Computed values

We ran ωB97X-D3(BJ) on the gas-phase product complex Mo(CH₃C(O)O)F₅·HF from the protonolysis MoF₆ + CH₃C(O)OH (singlet) and found that its H–F separation for the bond created by the reaction is 0.94 Å and its Mayer bond order for the hydrogen–fluorine bond established in the course of the reaction is 0.94.
We ran ωB97X-D3(BJ) on the encounter complex in the gas-phase protolytic reaction of SiF(OH)₃ with H₂O yielding Si(OH)₄ and HF (singlet) and found that its H–F separation for the bond created by the reaction is 3.90 Å and its Mayer bond order for the hydrogen–fluorine bond established in the course of the reaction is 0.00.
When the encounter complex in the gas-phase protolytic reaction of NbClF₄ with HCl yielding NbCl₂F₃ and HF (singlet) is calculated with ωB97X-D3(BJ), the H–F separation for the bond created by the reaction is 2.54 Å and the Mayer bond order for the hydrogen–fluorine bond established in the course of the reaction is 0.00.
When the encounter complex in the gas-phase protolytic reaction of TaF₅ with PH₃ yielding Ta(PH₂)F₄ and HF (singlet) is calculated with ωB97X-D3(BJ), the H–F separation for the bond created by the reaction is 3.21 Å and the Mayer bond order for the hydrogen–fluorine bond established in the course of the reaction is 0.00.